SrAs (strontium arsenide) (P$\bar{6}$m2), (11$\bar{2}$0) surface, 12.0 Å film | DFT-r2SCAN | electron affinity (EA): 2.58 eV